compound & space group & functional & result \\
\hline
Ca5Al5Sn & #187 & r2SCAN & Al 3p electron count per atom (filled states) 2.7; aluminum 3p band centre (filled states only, Fermi level at zero) -2.54 eV; Sn 5s electron count per atom (filled states) 1.7; tin 5s band centre (filled states only, Fermi level at zero) -6.94 eV; Sn 5p electron count per atom (filled states) 4.1; tin 5p band centre (filled states only, Fermi level at zero) -1.46 eV \\
Sr2VS4 & Pnma & r2SCAN & mean atoms-in-molecules (AIM) charge on Sr 1.58 e; mean atoms-in-molecules (AIM) charge on V 1.53 e; mean atoms-in-molecules (AIM) charge on S -1.17 e \\
Ba2CaCoV2F14 & #15 & r²SCAN+U & shortest V–F bond length 1.90 angstrom; shortest Co–F bond length 1.99 angstrom; shortest Ca–F bond length 2.23 angstrom; shortest Ba–F bond length 2.66 angstrom \\
Pt2CuAg & #166 & r2SCAN & formation energy from the elements -0.13 eV/atom \\